According to TM, Y2Ni6Al3Tl (space group C2/m) (remark: doubtful: it includes the strain energy of another functional's geometry) has an energy of mixing from YNi3Al2 and YNi3Tl2 in the Cmmm structure of 5.117 meV/atom.